* hafnium tantalum selenide (HfTaSe4) [No. 10], atomically thin sheet, thickness of 2 layers: LDA cleaving energy 0.38 J m-2